Simulation summary

Q: What does DD-PBE0 give for amorphous InGaZnO4 (quenching rate = 3 K/ps) with one O atom replaced by N (O site originally coordinated by two Ga at 1.84 and 1.86 Å and one In at 2.20 Å) (remark: a learned potential made the glass; not checked against measurements, and a related check on crystals missed; one site in one model)?
A: The reaction energy for filling the oxygen vacancy with ½N2 (charge state 0 → -1, Fermi level at the CBM, negative if favorable) is -1.23 eV and the reaction energy for filling the oxygen vacancy with ½N2 (charge state +2 → -1, Fermi level at the CBM, negative if favorable) is -3.90 eV.